First-principles data

## Ca5Sb2As (Pnma)
r2SCAN+rVV10 results
number of electrons in occupied 4p states per As atom: 5.0
mean energy of the filled arsenic 4p states measured from the valence band edge: -2.46 eV

## LiTlPaS<sub>3</sub> (Cmcm, orthorhombic)
r2SCAN results
theoretical lowest direct bandgap: 0.79 eV
theoretical SOC-corrected band gap: 0.49 eV

## Hf<sub>3</sub>Au (Pm-3n, cubic)
r2SCAN results
imaginary part of the interband dielectric function at 0.5 eV: 53
imaginary part of the interband dielectric function at 0.75 eV: 35
imaginary part of the interband dielectric function at 1 eV: 40
imaginary part of the interband dielectric function at 1.25 eV: 40
imaginary part of the interband dielectric function at 1.5 eV: 37
imaginary part of the interband dielectric function at 2 eV: 35

## Sc<sub>2</sub>AgIn (Fm-3m, cubic)
r2SCAN results
real permittivity ε′ at 633 nm: 0.45
imaginary permittivity ε″ at 633 nm: 16

## RbLa<sub>2</sub>Br<sub>6</sub> (C2/m, monoclinic)
r2SCAN+rVV10 results
hull distance: 43 meV/atom
cohesive energy E<sub>c</sub>: 4.16 eV per atom
theoretical density: 4.71 g/cm³

## TaFeGa (Imma, orthorhombic)
r2SCAN results
theoretical band-gap energy: 0.0 eV

## SrSn<sub>2</sub> (P6<sub>3</sub>mc, hexagonal)
r2SCAN results
imaginary part of the interband dielectric function at 0.5 eV: 2.5
imaginary part of the interband dielectric function at 0.75 eV: 3.2
imaginary part of the interband dielectric function at 1 eV: 4.9
imaginary part of the interband dielectric function at 1.25 eV: 6.0
imaginary part of the interband dielectric function at 1.5 eV: 9.3
imaginary part of the interband dielectric function at 2 eV: 18

## Rb2TlV2F7 (I4/mmm)
r2SCAN+U results
electron density-of-states effective mass: 2.5 m_e
N<sub>C</sub> (300 K): 9.8e+19 cm^-3
energy separation to the next conduction band of the same spin: 0.00 eV
energy separation to the next valence band of the same spin: 0.00 eV